First-principles data

r²SCAN run on cubic double perovskite Ba₂MgWO₆ finished: rigidity modulus = 83 GPa, elastic modulus = 206 GPa
r²SCAN run on Pt₄Cu₂ZnAl (space group No. 65) finished: rigidity modulus = 72 GPa, elastic modulus = 194 GPa
r²SCAN run on Ba₄Ce₃O₉(O₂) (space group No. 2) finished: rigidity modulus = 42 GPa, elastic modulus = 112 GPa
r2SCAN+rVV10 run on Cs₂LiInBi₂ (space group No. 115) finished: rigidity modulus = 10 GPa, elastic modulus = 25 GPa
r²SCAN run on Pt2Cu5 (space group C2/m) finished: rigidity modulus = 55 GPa, elastic modulus = 152 GPa
PBEsol run on LiMgPtGa (space group No. 164) finished: rigidity modulus = 30 GPa, elastic modulus = 80 GPa
r²SCAN run on SrCo₂Al₉ (space group No. 191) finished: rigidity modulus = 68 GPa, elastic modulus = 163 GPa
r²SCAN run on NiIr₃ (space group No. 139) finished: rigidity modulus = 176 GPa, elastic modulus = 448 GPa
r²SCAN run on ScVO₄ (space group No. 2) finished: rigidity modulus = 38 GPa, elastic modulus = 99 GPa
r²SCAN run on Ti₁₀SiSb₅ (space group No. 97) finished: rigidity modulus = 63 GPa, elastic modulus = 163 GPa
r2SCAN+rVV10 run on Ba₂PI (space group No. 166) finished: rigidity modulus = 16 GPa, elastic modulus = 42 GPa
r²SCAN run on Sr₃Lu₂Si₃O₁₂ (space group No. 230) finished: rigidity modulus = 71 GPa, elastic modulus = 179 GPa
r2SCAN+rVV10 run on MgSc₂HfTe₆ (space group No. 43) finished: rigidity modulus = 28 GPa, elastic modulus = 68 GPa
r²SCAN run on Zr₃NbAl₂ (space group No. 164) finished: rigidity modulus = 61 GPa, elastic modulus = 157 GPa
r2SCAN+rVV10 run on Na4Sn3GeP4 (space group P3m1) finished: rigidity modulus = 24 GPa, elastic modulus = 60 GPa
r2SCAN+rVV10 run on AgVP₂S₆ (space group No. 13) finished: rigidity modulus = 15 GPa, elastic modulus = 38 GPa
r2SCAN+rVV10 run on LaTa2O6 (space group C2/m) finished: rigidity modulus = 65 GPa, elastic modulus = 169 GPa
r²SCAN run on TaO(PO₄) (space group No. 62) finished: rigidity modulus = 52 GPa, elastic modulus = 127 GPa
r²SCAN run on NiGaSn (space group F-43m) finished: rigidity modulus = 45 GPa, elastic modulus = 118 GPa
r2SCAN+rVV10 run on Tl₄AlBr₃Cl₄ (space group No. 173) finished: rigidity modulus = 7 GPa, elastic modulus = 17 GPa
r²SCAN run on In₄GaO₆(PO₄) (space group No. 2) finished: rigidity modulus = 48 GPa, elastic modulus = 125 GPa
r2SCAN+U run on Nd3Cu2Hf(PO4)(SO4)3(TeO3)4 (space group P1) finished: rigidity modulus = 29 GPa, elastic modulus = 74 GPa
r2SCAN+rVV10 run on α-V₂O₅ (space group No. 59) finished: rigidity modulus = 40 GPa, elastic modulus = 102 GPa
r2SCAN+U run on MgCrO₄ (space group No. 63) finished: rigidity modulus = 48 GPa, elastic modulus = 118 GPa